## Al(CH3)I(ads) → Al(CH3)(ads) + I(ads) on Al-terminated Al3Ta(110)
rev-vdW-DF2 results
remark: the saddle has no imaginary mode on a rigid slab
Al-I distance in the transition state (breaking bond): 3.85 Å
net Bader charge on the adsorbate in the transition state: -0.62 e
zero-point correction to the forward barrier: -0.01 eV

## the reaction AlI2* → AlI* + I* on Al/Ni-terminated NiAl(110)
rev-vdW-DF2 results
Al-I distance in the transition state (breaking bond): 2.90 Å
magnitude of the transition state's imaginary frequency (rigid slab): 18 cm-1
net Bader charge on the adsorbate in the transition state: 0.29 e
zero-point correction to the forward barrier: -0.01 eV

## Al(C2H5)I(ads) → Al(C2H5)(ads) + I(ads) on Al-terminated Al3Ti(110)
rev-vdW-DF2 results
Al-I distance in the transition state (breaking bond): 3.22 Å
magnitude of the transition state's imaginary frequency (rigid slab): 21 cm-1
net Bader charge on the adsorbate in the transition state: -0.61 e
zero-point correction to the forward barrier: 0.00 eV

## the reaction Al(Me-amd)I* → Al(Me-amd)* + I* on Al-terminated θ-CuAl2(001), Me-amd: N,N'-dimethylacetamidinate
rev-vdW-DF2 results
Al-I distance in the transition state (breaking bond): 3.84 Å
magnitude of the transition state's imaginary frequency (rigid slab): 30 cm-1
net Bader charge on the adsorbate in the transition state: -1.99 e
zero-point correction to the forward barrier: -0.04 eV

## dissociation of adsorbed AlI into adsorbed Al and adsorbed I on Al/Co-terminated CoAl(110)
rev-vdW-DF2 results
remark: an earlier saddle may be higher
Al-I distance in the transition state (breaking bond): 3.96 Å
magnitude of the transition state's imaginary frequency (rigid slab): 23 cm-1
net Bader charge on the adsorbate in the transition state: 0.41 e
zero-point correction to the forward barrier: -0.01 eV

## the reaction Al(Me-amd)I* → Al(Me-amd)* + I* on Al/Sc-terminated Al3Sc(111), Me-amd: N,N'-dimethylacetamidinate
rev-vdW-DF2 results
Al-I distance in the transition state (breaking bond): 3.25 Å
magnitude of the transition state's imaginary frequency (rigid slab): 59 cm-1
net Bader charge on the adsorbate in the transition state: -0.41 e
zero-point correction to the forward barrier: -0.01 eV

## dissociation of adsorbed AlFI3 into adsorbed AlFI2 and an adsorbed I atom on Al-terminated γ-TiAl(110)
rev-vdW-DF2 results
Al-I distance in the transition state (breaking bond): 2.72 Å
magnitude of the transition state's imaginary frequency (rigid slab): 58 cm-1
net Bader charge on the adsorbate in the transition state: -1.03 e
zero-point correction to the forward barrier: -0.01 eV